Computed values

When NASICON-type O12P3RbSn2 (+0.8% [0001] uniaxial strain) is calculated with r2SCAN, the mean lateral strain ε_lat is -0.287 %.
We ran PBEsol on barium mercury arsenide (BaHg2As2) (No. 139) (+1.2% [110] uniaxial strain) and found that its mean lateral strain ε_lat is -0.381 %.
When IrCo2 intermetallic (No. 164) (-1.2% [0001] uniaxial strain) is calculated with PBEsol (remark: not the ground state), the mean lateral strain ε_lat is 0.229 %.
We ran r2SCAN on Ba3Si6N2O12 (P-3) (+2% uniaxial strain along [1-100]) and found that its mean lateral strain ε_lat is -0.497 %.
When cadmium manganese telluride (CdMn2Te3) (No. 156) (-2% [0001] uniaxial strain) is calculated with PBE, the mean lateral strain ε_lat is 0.712 %.
We ran PBEsol on gallium aluminum arsenide (Ga2AlAs3) (No. 156) (-1% [11-20] uniaxial strain) and found that its mean lateral strain ε_lat is 0.247 %.
We ran PBE+D3(BJ) on AsBrV (No. 156) (+2% [1-100] uniaxial strain) and found that its mean lateral strain ε_lat is -0.364 %.
When AsGa5InP5 (No. 156) (-1% [0001] uniaxial strain) is calculated with PBE, the mean lateral strain ε_lat is 0.190 %.
When Mo3Nb3Al2C4 (P-3m1) (-0.5% uniaxial strain along [11-20]) is calculated with PBE, the mean lateral strain ε_lat is 0.133 %.
When Ni6Al7In2 intermetallic (No. 146) (-1.2% [1-100] uniaxial strain) is calculated with PBE, the mean lateral strain ε_lat is 0.313 %.
We ran PBEsol on Fe3Pt2Ni3 intermetallic (No. 99) (-4.5% [110] uniaxial strain) and found that its mean lateral strain ε_lat is 1.251 %.
We ran PBEsol on NiAs-type molybdenum mononitride (No. 194) (+2.25% [0001] uniaxial strain) and found that its mean lateral strain ε_lat is -0.570 %.